First-principles data

According to HSE06 on r²SCAN geometries, a Zn atom (bonded to 5 O at 2.02 to 2.16 Å) in amorphous gallium-zinc oxide (5:1 Ga:Zn) (defect-free quenched configuration #7) (remark: such values missed their lab check; a learned potential made the glass) has a ⁶⁷Zn quadrupole coupling constant (C_Q) of 25.4 MHz.
At the PBEsol on r²SCAN geometries level, a substitutional Cr dopant (Cr_Zr) in Zr (space group P6₃/mmc) (remark: not checked against measurements) shows an E_sol(Cr) vs. bulk Cr of 1.33 eV.
At the r²SCAN ΔSCF level, Si on Al's site next to Si on Al's site in zinc-blende AlAs (space group F-43m) (charge 0, atom: Si with 4 As at 2.34 to 2.41 Å, part of the defect) (remark: such values missed their lab check; one k-point can split like atoms by about 0.3 eV; the frozen core may make Si's shifts 10 to 20% too large) shows an initial-state Si 2p binding-energy shift with respect to the Si_Al defect with charge +1 of -0.55 eV.
According to harmonic transition-state theory on rev-vdW-DF2, H₂* → 2 H* on CHC-precovered Rh(111) (4.0 CHC/nm²) (1.01 nm² surface supercell) (remark: this method missed its lab check on clean surfaces' barriers; the surface itself rearranges; an adsorbed state may be short-lived) has a log₁₀ of the forward rate constant k_f (s⁻¹) at 200 °C of 13.0, a log₁₀ of the forward rate constant k_f (s⁻¹) at 300 °C of 13.1 and a log₁₀ of the forward rate constant k_f (s⁻¹) at 400 °C of 13.1.
At the r²SCAN level, a Zn atom (with a share of the trapped electrons; neighbours O at 1.91, 2.00 and 2.09 Å; nearest metal In at 2.51 Å; 3.61 Å from the defect) at interstitial H (charge -1; as a hydroxyl; nearest metals Zn at 2.5 Å, In at 2.6 Å, In at 2.8 Å, Zn at 2.8 Å and In at 3.5 Å) in amorphous indium-zinc oxide (1:1 In:Zn) (remark: a learned potential made the glass; it may ionize in a larger cell; metals trap two of the electrons, and in HSE06 such forms are almost never as stable as charge +1; includes a lasting rearrangement of the glass) shows a defect-induced increase in the s-electron population of the atom's sphere of 0.06.
According to RPBE, diffusion of the pair of substitutional Cl and a vacancy on Si sites along the coherent interface of C54 TiSi2(001) with O-terminated α-quartz SiO2(0001) (1 surface cells matched to 1, twisted by 0.1°, SiO₂ under -2.9% and -3.4% strain, shortest axis taken as a and longest as c) (remark: the same calculation in r2SCAN missed its lab check; an idealized interface) has a defect segregation energy, E_seg, from the TiSi₂ bulk to the boundary (negative for attraction) of -3.62 eV.
At the HSE06 level, K on the Sc site (K_Sc) in cubic Sc₂O₃ (Wyckoff 8a site, 6-fold coordinated by O, mean neighbour distance 2.12 Å) shows a nearest-neighbour K–O distance, charge state -1 of 2.45 Å, an off-center distance of the K dopant, charge state -1 of 0.07 Å, a nearest-neighbour K–O distance, charge state -2 of 2.46 Å and an off-center distance of the K dopant, charge state -2 of 0.01 Å.
At the RPBE level, SiC (space group P6₃mc) (polytype 6H, shear plane (0001), shear direction [1-100], other σ_ij = 0) shows a τ_true at shear strain γ = 1.4% of 2.21 GPa, a τ_true at shear strain γ = 3.5% of 5.51 GPa, a τ_true at shear strain γ = 7% of 10.8 GPa, a τ_true at shear strain γ = 10.5% of 15.7 GPa, a τ_true at shear strain γ = 14% of 20.1 GPa and a τ_true at shear strain γ = 17.5% of 23.7 GPa.
At the r²SCAN ΔSCF on HSE06 geometries level, an In atom (bonded to 4 O at 2.01 to 2.18 Å; 2.4 Å from the defect's centre; 1.5 Å into the amorphous InGaZnO4 from the interface) at an O vacancy (charge 0; 2.4 Å into the amorphous InGaZnO4 from the interface) in a stack of a-HfO₂-coated a-InGaZnO₄ (remark: atoms' shifts narrowly missed their lab check; one small model of the interface; includes a wider rearrangement of the stack; atoms move off their sites) shows an In 3d binding energy shift relative to the average inside the defect-free amorphous InGaZnO₄ of -0.19 eV.
According to optB88-vdW//rev-vdW-DF2, the SiCl₂* → SiCl* + Cl* elementary reaction on Si-terminated Mo₃Si ((110) facet) with an Cl precoverage of 4.4 per nm² (1.35 nm² surface supercell) (remark: not checked against measurements) has a ΔE of reaction with adsorbates at infinite separation of -0.04 eV.
At the CCSD(T)//ωB97X-D3(BJ) level, the gas-phase protolysis Ti(CH3)Cl3 + HCOOH → Ti(HCOO)Cl3 + CH4 (remark: the same calculation in ωB97M-V missed its lab check on transition metals' reaction enthalpies) shows a reaction enthalpy ΔH_r (298 K) of -140.3 kJ mol⁻¹.
According to r²SCAN, near-interface O vacancy in GeO₂/Ge(110) (depth 5.2 Å in a-GeO₂ from interface 1, site with 2 Ge bonds, Fermi level at the Ge valence-band maximum, referenced to O₂ molecules) (remark: one site in one model; not checked against measurements) has a formation energy of the +2 charge state of 5.69 eV, a formation energy of the +1 charge state of 5.12 eV and a formation energy of the 0 charge state of 3.28 eV.
According to r²SCAN, a vacant Ga site at the Sb-core 90° Shockley partial dislocation in GaSb (space group F-43m) (Burgers vector 1/6⟨112⟩, line along ⟨110⟩, glide plane (111), core structure: glide set, with the double-period reconstruction, one defect per 17.3 Å of line) (remark: not checked against measurements) has a Fermi level above the bulk VBM at which the defect in the bulk changes between charge states 0 and -1 of 0.06 eV, a Fermi level above the bulk VBM at which the defect in the bulk changes between charge states -1 and -2 of 0.15 eV and a Fermi level above the bulk VBM at which the defect in the bulk changes between charge states -2 and -3 of 0.28 eV.
According to DLPNO-CCSD(T)/CBS//B3LYP-D4 plus ωB97M-V/SMD solvation, the aqueous cleavage of the Si-H bond of SiH3-H by F⁻ with NH4⁺ (3 additional explicit water molecules, 1 M preassociated etchant, associative pathway) (remark: this method missed its lab check) has an overall free-energy barrier ΔG‡ (25 °C, largest climb from the reactants or any earlier minimum) of 92.8 kJ mol⁻¹ and a log10(k_Eyring/s⁻¹) per bond at 25 °C with 1 mol/L pre-associated etchant of -3.5.
According to PBE0-D3(BJ) on r²SCAN+rVV10 geometries, the reaction Si-O + CH3OH → Si-OCH3 + H-O of one molecule with one Si-O bond in P-doped amorphous SiO2 (PSG) with eight Si atoms for every P atom (simulation cell Si₃₂P₄O₇₄) (minimum encountered when sampling such bonds) (remark: barely checked against measurements; the glass is a bond-switching model; probably about 0.2 eV too low, to judge by coupled cluster on molecules) has a barrier height ΔE‡ relative to the infinitely separated molecule and glass of 0.35 eV.
According to TASK, interstitial H near the SiO₂/GaN(1-100) interface (2.9 Å from interface 2 in a-SiO₂, bonded to 1 O for q = +1 and to 2 Ga for q = -1) (remark: one site in one model; one charge is only metastable; its depth differs with its charge; the same calculation in HSE06 missed its lab check) has a trap energy E_T − E_V for the +1/0 transition, with respect to the GaN valence band of 4.16 eV and a trap energy E_T − E_V for the +1/-1 transition, with respect to the GaN valence band of 3.13 eV.